DFT results

Q: What does HSE06 give for TaAuZn2 [Cmmm, no. 65]?
A: The theoretical band gap is 0.00 eV.

Q: What does AM05 give for a substitutional Zr impurity at the Ta site (ZrTa) (site 3 of 4) in HfTa2WC4 [R3m, no. 160] (6.25% Zr-doped) (remark: doubtful: the cells may differ in a second way, such as a distortion that only some of them made, so their differences needn't come from the stated change)?
A: The density of electronic states g(E) within roughly 0.4 eV on either side of the Fermi level is 0.281 states/eV per atom.

Task: estimate the BEEF-vdW result for the (001) oP10-CrB4 surface (7.1 Å thin film).
Answer: density of electronic states g(E) within roughly 0.2 eV on either side of the Fermi level 0.341 states/eV per atom, spin polarization ratio near the Fermi energy -13.92 % and largest on-site spin moment 0.918 Bohr magnetons

Task: estimate the PET-OMAD-S (machine-learned potential) result for KNaCd2Sb2 [P-3m1, no. 164].
Answer: lowest q = 0 optical phonon frequency ν_opt (minus sign if imaginary) 46.09 cm-1

Q: What does LDA give for the (001) LiCaSb surface [Pnma, no. 62] (4.1 Å thin film)?
A: The surface formation energy is 0.79 J/m2.

Q: What does r2SCAN give for a substitutional Pt impurity at the Ag site (PtAg) in Au2Ag [I4/mmm, no. 139] (substituted fraction x = 1/9)?
A: The cell length a is 2.896 Å, the unit cell dimension c is 12.38 Å, the average of the 12 shortest interatomic distances from the doping site is 2.887 Å and the relative change in volume per atom is -0.684 %.

Q: What does r²SCAN+rVV10 give for the (0001) CoNi2Al2 surface [R-3m, no. 166] (9.7 Å thin film)?
A: The net magnetic moment μ is 0.18 μ_B/atom.

Task: estimate the PBEsol result for Ag12Sn2BiSb [I4/mmm, no. 139].
Answer: density of electronic states g(E) within roughly 0.4 eV on either side of the Fermi level 0.278 states/eV per atom and enthalpy of mixing ΔH_mix from the P4/mmm end members Ag6SnSb and Ag6SnBi 0.795 meV/atom

Q: What does r2SCAN give for a (10-10) slab of CoNiGe (≈11-Å-thick layer with the outermost Co substituted by Ir, indices in the ordered crystal's lattice basis)?
A: The net magnetic moment μ is 0.30 μ_B/atom.

Q: What does HSE06 give for a substitutional Bi impurity at the Pb site (BiPb) in Cs2PbCrCl6 [I4/m, no. 87] (substituted fraction x = 1/4) (remark: doubtful: it includes the strain energy of another functional's geometry)?
A: The energy of substitution is 1.94 eV.

Q: What does HSE06 give for the (110) MgAu2Sn surface [Fm-3m, no. 225] (7.1 Å thin film)?
A: The theoretical band gap is 0.00 eV.

Q: What does AM05 give for Cd substituting for Al (site 2 of 2) in NbNiAl2 [I-4m2] (5.56% Cd)?
A: The density of electronic states g(E) within roughly 0.4 eV on either side of the Fermi level is 0.804 states/eV per atom.

Task: estimate the r²SCAN+SOC result for the (11-20) surface of Ta2BP [P63/mmc] (6.6 Å film).
Answer: density of electronic states g(E) within roughly 0.2 eV on either side of the Fermi level 0.472 states/eV per atom

Task: estimate the r²SCAN+rVV10 result for an ultrathin sheet of Si2Se [Cmcm, no. 63] (layer number N = 1).
Answer: ionization potential (IP) 4.91 eV

Q: What does PBEsol give for the (11-20) KLi2AsBr6 surface [R-3, no. 148] (13.4 Å thin film)?
A: The ionization potential (IP) is 6.69 eV.

Task: estimate the HSE06+D3 result for a sheet of Sc2Se3 [P-3m1] (2 layers).
Answer: CBM depth below vacuum 4.71 eV